Computed values

Q: What does DFT (PBEsol) give for ordered ZnIn0.5Al1.5O4 [#166]?
A: The electron effective mass m* is 0.30 mₑ.

Q: What does DFT (PBEsol) give for SnSi4C5 [P3m1] (+1% uniaxial strain along [1-100])?
A: The electron effective mass m* is 0.41 mₑ.

Task: estimate the DFT-LDA result for ordered Ga0.75Al0.25N [#6] (under 16 GPa pressure).
Answer: electron effective mass m* 0.26 mₑ

Q: What does rev-vdW-DF2 give for ordered GeS0.5Se0.25Te0.25 [#6] (+2% biaxial strain in (001), no Poisson relaxation) (remark: doubtful)?
A: The electron effective mass m* is 0.25 mₑ.

Task: estimate the DFT (PBE) result for T1-phase NaNbO3 [Cmcm] (-4.5% biaxial strain in the (001) plane).
Answer: electron effective mass m* 0.43 mₑ

Task: estimate the mBJ result for AgPS3 [#12].
Answer: electron effective mass m* 1.67 mₑ

Task: estimate the DFT (PBEsol) result for ordered In0.25Ga0.25Al0.5N [#6].
Answer: electron effective mass m* 0.20 mₑ

Task: estimate the DFT-LDA result for Cd6ZnS7 [I-4m2].
Answer: electron effective mass m* 0.11 mₑ